Computed values

According to r2SCAN with HSE06 band edges, the point defect Si<sub>Al</sub> in AlAgGe<sub>2</sub>O<sub>6</sub> in C2/c (remark: further charges may be stable) has a (1+/1-) level's depth below the conduction band minimum of 0.21 eV.

According to DFT-r2SCAN, Ga on Ge's site next to In on Ge's site in diamond-cubic Ge in Fd-3m has an association energy (isolated defects minus complex) for Ga<sub>Ge</sub><sup>1-</sup> + In<sub>Ge</sub><sup>1-</sup> ⇌ (Ga<sub>Ge</sub>–In<sub>Ge</sub>)<sup>2-</sup> of -0.56 eV.

At the r2SCAN with HSE06 band edges level, the point defect Cl<sub>O</sub> in KNb<sub>3</sub>O<sub>8</sub> (potassium triniobate) in Cmcm (8f site at (0, 0.43, 0.56), most favorable growth conditions for the defect) (remark: further charges may be stable) shows a midgap formation energy of -0.34 eV.

At the DFT-r2SCAN level, Na<sub>2</sub>ZnSiO<sub>4</sub> (sodium zinc orthosilicate) in Pc shows a Kurtz–Perry effective second-harmonic generation coefficient d<sub>KP</sub> of 0.23 pm/V, a largest nonlinear optical coefficient d with fundamental and second harmonic polarised in the same direction of 0.37 pm/V and a Miller's delta of 0.053 pm/V.

According to r2SCAN+SOC, CrAgNa<sub>2</sub>Br<sub>6</sub> in R3 has a magnetic anisotropy energy (MAE) of -0.020 meV per magnetic atom.

At the DFT-r2SCAN level, Au-197 Mossbauer data on In<sub>3</sub>Au<sub>2</sub>Ag<sub>4</sub> in P-1 shows a Mössbauer quadrupole splitting of gold of -0.45 mm/s, a principal EFG component V<sub>zz</sub> at the Au site of -4.16 ×10²¹ V/m² and an EFG asymmetry (Au) of 0.34.

At the r2SCAN with HSE06 band edges level, the point defect Cu<sub>i</sub> in MgO (magnesium monoxide) (at the allowed chemical potentials that minimize its formation energy) (remark: further charges may be stable) shows a midgap formation energy of 6.91 eV.

According to DFT-r2SCAN, CaLa5 in P-62m has an average Bader charge of Ca of 1.08 e and an average Bader charge of La of -0.22 e.

At the DFT-r2SCAN level, Nb8Ir in Fmmm shows a principal EFG component V<sub>zz</sub> at the Ir site of -5.99 ×10²¹ V/m², an EFG asymmetry (Ir) of 0.69, an Ir quadrupolar coupling constant C<sub>Q</sub> (absolute value) of 118 MHz and a highest zero-field quadrupole resonance frequency of the Ir nuclei of 63.7 MHz.

According to DFT-r2SCAN, Ca2SnGeN4 in Pmn21 has an upper limit of the energy barrier to polarisation reversal of 120 meV atom⁻¹, a potential-well depth of the polar phase (upper limit) of 120 meV atom⁻¹ and a total-energy difference E(nonpolar reference) − E(polar) of 120 meV atom⁻¹.

According to DFT-r2SCAN, the 193Ir Mössbauer spectrum of tetragonal CaRuIrB2 in I-4m2 has a Mössbauer quadrupole splitting of iridium of 6.40 mm/s, a principal EFG component V<sub>zz</sub> at the Ir site of 41.5 ×10²¹ V/m² and an EFG asymmetry (Ir) of 0.00.

According to DFT-r2SCAN, Ir<sub>2</sub>NaRb<sub>3</sub>O<sub>8</sub> in C2/m has a principal EFG component V<sub>zz</sub> at the Ir site of -11.8 ×10²¹ V/m² and an EFG asymmetry (Ir) of 0.66.